Computed values

KAlTe2 (space group I4/mcm) by DFT (PBE) -> density 3.97 g/cm³, cohesive energy 3.08 eV/atom
NaPrTc2O6 (space group R32) by r2SCAN meta-GGA (remark: 4f moments left out) -> net moment 0.00 μB per atom
LuSbTe (space group P4/nmm) by r2SCAN meta-GGA -> density 8.65 g/cm³, cohesive energy 4.15 eV/atom, states at Fermi level 0.16 per eV per atom
V2As3 (space group C2/m) by r2SCAN meta-GGA (remark: the magnetic order is undecided) -> largest atomic moment 1.37 μB, magnetisation 0.32 T, size of the spin polarisation at Fermi level 12 %, lead of parallel spins over the best other order 2 meV per magnetic atom
TeSe2 (space group Pbca), spin polarization neglected by r2SCAN+rVV10 -> density 5.08 g/cm³, cohesive energy 2.54 eV/atom
RbSO4F (space group P-1) by r2SCAN meta-GGA -> net moment 0.00 μB per atom
MgSiN2 (space group Pmc21) by r2SCANh -> energy of formation -1.31 eV per atom
AgBiSn2Se4 (space group R3m) by HSEsol -> theoretical band gap 0.22 eV
Ni3Si (space group P63/mmc) by r2SCAN meta-GGA -> bulk modulus 240 GPa
Cs4ZrSnBi4 (space group I222) by HSE06 hybrid DFT -> energy of formation -0.44 eV per atom
YCo3ZnB (space group P6/mmm) by r2SCAN meta-GGA -> energy of formation -0.28 eV per atom
Cs3Co2TaO8 (space group P-3m1) by r2SCAN+U -> largest atomic moment 2.90 μB, magnetisation 0.00 T, lead of parallel spins over the best other order -41 meV per magnetic atom
LiNi2F5 (space group I41/amd), element: Ni by r2SCAN+U+V -> mean U by linear response in r2SCAN 5.57 eV, mean V to the ligands by linear response in r2SCAN 0.74 eV
CuHgPS4 (space group Pna21) by DD-r2SCANH with spin-orbit coupling -> theoretical band gap 2.31 eV
GdTa2B6 (space group P6/mmm) by DFT (PBE) -> net moment 0.00 μB per atom
RbCuFeF7 (space group Amm2) by HSE06 hybrid DFT -> band gap by HSE06 3.10 eV